Calculated properties

At the HISS level, a vacant O site near the interface of orthorhombic-phase Hf$_{0.5}$Zr$_{0.5}$O$_{2}$(100) on amorphous SiO$_{2}$ (z = 0.6 Å into a-SiO$_{2}$ (z = 0 at interface 1), bonding neighbors: 1 Hf, 1 Si) (remark: one site in one model; shallow levels aren't counted; includes a wider rearrangement of the stack) shows a stable charge q for E$_{F}$ at the VBM of orthorhombic Hf$_{0.5}$Zr$_{0.5}$O$_{2}$ of 2 e and a favoured charge state with the Fermi level at the conduction band edge of orthorhombic Hf$_{0.5}$Zr$_{0.5}$O$_{2}$ of 0.00 e.